r2SCAN+rVV10 gives a surface Ru atom (bonded to 9 Ru, and to Ga of the adsorbate; 1.2 Å below the adsorbate-free surface's top heavy atom) beside reacted GaCl3 (split into ClGa (on Ru) and 2 × Cl (on Ru)) on Ru(0001) surface with a 1/4 ML p(2×2) oxygen adlayer in hcp hollow sites (coverage 0.99 per nm²) (remark: other products may be lower) a min. Ru-Ru bond distance of 2.54 Å, a Ru-Ru bond length (max) of 2.71 Å and a Ru–Ga bond length to the adsorbate of 2.38 Å.